| formula | space group | case | functional | remark | result |
|---|---|---|---|---|---|
| IrSi | - | (100) film, about 8 Å thick, with Al for the outermost Si | optB86b-vdW | - | work function 4.67 eV |
| TaWS4 | P-3m1 | neutral S-on-W antisite, 36-atom cell, from the pure elements | PET-MAD-S 1.6 (machine-learned potential) | doubtful: it includes the strain energy of another functional's geometry | defect formation energy 6.20 eV |
| aluminum gallium nitride AlGaN₂ | R3̄m, #166 | (101̄0) facet, 5.1 Å thick film | DFT (PBEsol) | - | work function 4.05 eV |
| ZnSiPAs | Cc, #9 | - | DFT (PBEsol) | - | calculated band gap 1.02 eV |
| B2 LuAu | - | (110) facet, 10.0 Å thick film | r2SCAN meta-GGA | - | work function 3.63 eV |
| C (carbon) | - | boron at a substitutional site in a sheet, 1 out of 32 | PBE+D3(BJ) | - | work function 5.04 eV |
| Al₃Ag intermetallic | Pm3̄m, #221 | - | DFT (PBEsol) | - | density of states within about 0.4 eV of the Fermi level 0.398 states/eV per atom |
| CsHClF | Ima2, #46 | sulfur incorporated on the chlorine sublattice, 1 out of 8 | SevenNet-l3i5 (machine-learned potential) | doubtful: it relaxed to a cell whose proportions differ from the given one's by over 8% | substitution energy 2.28 eV |
| Cr₂SiO₄ (chromous orthosilicate) | Fdd2, #43 | - | DFT (PBE) | - | lattice constant a 5.748 Å; lattice constant b 11.07 Å; lattice constant c 9.939 Å |
| Ge₂Si₃ | Cm, #8 | - | DFT (PBEsol) | - | lattice constant a 12.97 Å; lattice constant b 3.914 Å; lattice constant c 9.579 Å |
| ScSbSeTe₂ | R3m, #160 | two-dimensional (2D) nanosheet, 2-layer-thick film | rVV10 | - | calculated band gap 0.20 eV |
| FeRh2Sb | I4/mmm | (100) surface, 6.1 Å film | DFT (PBE) | - | density of states within about 0.2 eV of the Fermi level 0.920 states/eV per atom; spin polarisation near the Fermi level -15.66 %; largest spin moment on one atom 3.001 μB |
| indium gallium sulfide InGaS₂ | P6₃mc, #186 | - | SevenNet-0+D3(BJ) (machine-learned potential) | - | elastic constant C44 6.27 GPa |
| molybdenum tungsten nitride MoW₂N₃ | R32, #155 | - | revTPSS | - | density of states within about 0.4 eV of the Fermi level 0.544 states/eV per atom |
| chalcopyrite copper thiogallate | - | (110) facet, 7.5 Å thick film | PBEsol+D3 | - | electron affinity 3.72 eV |
| thortveitite-type Mg2As2O7 | C2/m | (110) surface, 15.5 Å film | DFT (PBE) | doubtful: the cells may differ in a second way, such as a distortion that only some of them made, so their differences needn't come from the stated change | ionization potential 7.60 eV |